DFT results

r²SCAN+D3(BJ) predicts that KRbCs2Cl2F2 (P2/m) has a cell volume per atom of 31.9 Å3/atom.
HISS predicts that In3BN3P (P3m1) has a calculated energy gap of 0.68 eV.